Simulation summary

Cu in Fm-3m, Zn-F pair (Zn on Cu's site and F on Cu's site), 108-site supercell, 2.64 Å apart, on lattice sites 2.53 Å apart, sharing 2 host neighbours / r²SCAN / shortest F-Cu interatomic distance: 2.22 Å / displacement of F from the ideal lattice site: 0.42 Å